First-principles data

trigonal AlAgCaF₆ (#163); r2SCAN meta-GGA; density of states effective mass for electrons 0.62 mₑ; electron effective density of states (Nc) at 300 K 1.2e+19 cm^-3; splitting between the lowest and second-lowest conduction bands 1.35 eV; hole effective mass 8.0 mₑ; hole density-of-states effective mass 27 mₑ; effective DOS N_v (T = 300 K) 3.5e+21 cm^-3
monoclinic La₄SbAsSe₂ (#10); r²SCAN+rVV10; average partial charge on lanthanum by Bader partitioning 1.59 e; average partial charge on antimony by Bader partitioning -1.67 e; average partial charge on arsenic by Bader partitioning -1.79 e; average partial charge on selenium by Bader partitioning -1.46 e
6H-perovskite Ba₄Sb₂O₉ (#194); r²SCAN shifted to the HSE06 gap; photon energy hν at the 1 per micron onset of direct absorption 5.21 eV; calculated absorption onset relative to the band gap 0.51 eV; photon energy hν at the 10 per micron onset of direct absorption 5.98 eV; optical absorption coefficient for vertical transitions at a wavelength of 589 nm 0.00 per μm; theoretical maximum power conversion efficiency of a 0.5 μm thick solar cell from direct absorption 0.0 %
tetragonal Cu₄Zr₃Ge₆ (#139); r2SCAN meta-GGA; CIELAB lightness 79; colour parameter a* 0.00; b* (CIELAB color) 6; colour coordinate C* (CIELAB) 6